First-principles data

Within GGA-PBEsol, ordered ScP<sub>0.25</sub>As<sub>0.75</sub> (Cmmm, #65) (uniaxially strained by -3% along [010]) is found to have a density of states within about 0.2 eV of the Fermi level of 0.143 states/eV per atom, an energy relative to the unstrained cell of 13.12 meV/atom and a uniaxial stress, positive in tension of -7.639 GPa.
Ti<sub>3</sub>Rh (Pm-3m, #221) was studied in LDA, where its density of states within about 0.2 eV of the Fermi level equals 1.789 states/eV per atom and its mean Fermi velocity equals 2.628 10⁵ m/s.
Within HSE, CaYC<sub>4</sub> (Cmmm, #65) (uniaxial ε_[001] = +3%, ε<sub>⊥</sub> = 0) is found to have a density of states within about 0.2 eV of the Fermi level of 0.133 states/eV per atom, an energy relative to the unstrained cell of 5.715 meV/atom and a uniaxial stress, positive in tension of 4.050 GPa.
β-Nb<sub>2</sub>N (P-31m, #162) was studied in HSE, where its density of states within about 0.2 eV of the Fermi level equals 0.297 states/eV per atom.